* bare Co(0001), tricarbonyl(trimethylenemethane)ruthenium adsorbed on a full inhibitor layer of trimethoxy(propyl)silane (bound by Si(nPr)(OMe)3 → SiC6H15O3* + ½ H2; 1.4 per nm²), less one molecule per cell,, 1.47 nm² cell: r2SCAN+rVV10 shortest distance from the molecule's C to the surface's Co 1.88 Å, shortest distance from the molecule's Ru to the surface's Co 2.37 Å, height of the precursor's Ru above the undisturbed layer's top heavy atom -2.0 Å, net Bader charge of the adsorbed molecule -2.38 e
* a-HfO₂ with 6.7 F/nm², tetrakis(ethylmethylamido)hafnium adsorbed, 1.19 nm² cell, gas at 10 Pa: transition-state theory on r2SCAN+rVV10 (remark: not checked against measurements; crowded by its periodic images; one patch of a glass that a learned potential made; the slab has a lower form) log10 of the equilibrium fractional coverage by the intact molecule, ignoring reactions (250 °C) 0.0
* W (110), bare, reaction HfCp(NMe2)3 → C11H22HfN3* + H* (by C-H scission; HfCp(NMe2)3 = (cyclopentadienyl)tris(dimethylamido)hafnium) at a full inhibitor layer of aniline (bound by aniline → C6H6N* + ½ H2; 2.7 per nm²), less one molecule per cell,, 1.48 nm² cell, gas at 10 Pa: transition-state theory on optB88-vdW//r2SCAN+rVV10 (remark: not checked against measurements; an unconfirmed saddle; with estimated vibrations) log10 of the reverse rate constant in s⁻¹ (250 °C) 3.5, log10 of the reaction probability per collision (250 °C) -2.8
* clean TiN(100), reaction RuO4 → RuO3* + O* at a full inhibitor layer of 1-octanethiol (bound by OctSH → C8H17S* + ½ H2; 5.6 per nm²), less one molecule per cell,, 1.78 nm² cell: rev-vdW-DF2//r2SCAN+rVV10 (remark: not checked against measurements; from a constrained structure, not a true saddle; the reference layer relaxed to a lower form) transition-state energy (relative to the separated reactants) -3.61 eV, activation barrier (from the adsorbed state) 1.15 eV, shift of the transition-state energy by the inhibitor (inhibited less uninhibited surface, each at its best site) 2.01 eV